DFT results

Calculations on Mn1 Zn1 (110) (space group Pm-3m) (4.2 Å film) with DFT (LDA) yield a magnetic moment per atom of 1.72 μB/atom.